Calculated properties

Q: What does one-shot HSE06 on r2SCAN+rVV10 orbitals and geometries give for a free-standing α-Al<sub>2</sub>O<sub>3</sub>(0001) slab (corundum, R-3c) with 7 cation layers (1 La on Al sites per 78 Å² surface cell, in the second cation layer, 2×2 supercell, bare, hkl referred to 4.8 × 4.8 × 13.0 Å) (remark: not checked against measurements)?
A: The solution energy (taking up hexagonal La2O3 and giving off corundum) is 2.776 eV per La.

Q: What does r2SCAN+rVV10 give for a slab model of the monoclinic Hf<sub>0.5</sub>Zr<sub>0.5</sub>O<sub>2</sub> (001) surface (P21/c, free-standing, 6 cation layers) (Hf and Zr in alternate planes, 2×1 cell, bare, doped with 1 La for Hf and 1 interstitial H per 53 Å² cell, dopants in the middle layers) (remark: not checked against measurements)?
A: The energy to dissolve hexagonal La<sub>2</sub>O<sub>3</sub> along with H<sub>2</sub>O in the host and precipitate monoclinic HfO<sub>2</sub> is 0.299 eV per La.

Task: estimate the PBEsol on r2SCAN+rVV10 geometries result for an unsupported 6-cation-layer slab model of the rutile (P42/mnm) GeO<sub>2</sub> (110) surface (2 × 1 lateral supercell, no passivation, La_Ge ×2 and V_O ×1 per 36 Å² cell, dopants in the outermost cation plane) (remark: not checked against measurements).
Answer: solution energy (taking up hexagonal La2O3 and giving off rutile GeO2) -0.223 eV per La and change in vacuum-level offset upon doping (face nearer the dopants minus far face) -3.34 eV

Q: What does one-shot HSE06 on r2SCAN+rVV10 orbitals and geometries give for a T-phase (P42/nmc) ZrO<sub>2</sub> (101) film with 6 layers of metal ions and vacuum on both sides (indexed on a 3.6 × 3.6 × 5.2 Å cell, 1×2 cell, bare, 2 La for Zr and 1 O vacancy per 91 Å² cell, dopants in the second cation layer) (remark: not checked against measurements)?
A: The reaction energy for La doping that consumes hexagonal La<sub>2</sub>O<sub>3</sub> and yields monoclinic ZrO<sub>2</sub> is -0.496 eV per La.

Q: What does LDA on r2SCAN+rVV10 geometries give for a free-standing (0001) film of 7 cation layers cut from wurtzite (P63mc) AlN (2×2 cell, with 3 × (OH⁻ added on the positive face and H⁺ added on the negative face), doped with 1 La for Al per 33 Å² cell, dopants in the outermost cation layer at the polarization's positive face) (remark: not checked against measurements; includes a lasting rearrangement of the host)?
A: The solution energy (taking up rock-salt LaN and giving off wurtzite AlN) is -1.486 eV per La.

Q: What does r2SCAN on r2SCAN+rVV10 geometries give for a free-standing (100) film of 6 cation layers cut from polar orthorhombic (Pca21) HfO2 (polar axis c, 1×2 cell, bare, doped with 1 La for Hf and 1 F for O per 51 Å² cell, dopants in the second cation layer) (remark: not checked against measurements)?
A: The energy of solution of La from hexagonal La<sub>2</sub>O<sub>3</sub> and HF, releasing monoclinic HfO<sub>2</sub> and H<sub>2</sub>O is -0.405 eV per La and the change in vacuum-level offset upon doping (face nearer the dopants minus far face) is -0.33 eV.